HSE06 run on substitutional N on an O site near the amorphous HfO₂/amorphous InGaZn₄O₇ interface, 0.5 Å into the amorphous InGaZn4O7 from interface 1 (remark: one site in one model; one charge is only metastable; the glass itself may hold the carrier; the defect moves or rebonds away from this site; its depth differs with its charge; this method missed its lab check) finished: transition level above valence band of amorphous InGaZn4O7 (+3/+2) = 2.58 eV
HSE06 run on interstitial O near the a-Al₂O₃/a-InGaZn₄O₇ interface, 0.7 Å into the amorphous Al2O3 from interface 1, bonded to 1 Al + 3 Zn at charge +1, bonded to 1 Al + 1 Ga + 1 Zn at charge -2 (remark: one site in one model; a metastable level; the defect moves or rebonds away from this site; not converged with the cell's size; its depth differs with its charge; this method missed its lab check) finished: transition level above valence band of amorphous InGaZn4O7 (+1/-1) = 1.23 eV